Calculated properties

r2SCAN+D3(BJ)-ATM gives calcium indium selenide (CaIn₂Se₄) (I422) (remark: doubtful) a me* of 0.35 mₑ. SOGGA predicts that potassium actinium lanthanum sulfide (K₂AcLaS₄) (P2/m) (remark: doubtful) has a me* of 0.63 mₑ. LDA gives copper scandium indium oxide (Cu₃ScIn₂O₆) (C2/m) a me* of 0.63 mₑ. HSE03 predicts that MgAgAlTe3 (Cm) has a me* of 0.18 mₑ. r2SCAN+D3(BJ) gives Y2LuF3Br6 (C2/m) a me* of 0.74 mₑ. GGA-PBEsol gives cesium cadmium thallium chloride (CsCdTlCl₆) (P312) a me* of 1.00 mₑ. AK13 predicts that chalcopyrite ZnSiN₂ has a me* of 0.35 mₑ. EV93 gives ScNbO4 (C2/m) a me* of 1.09 mₑ.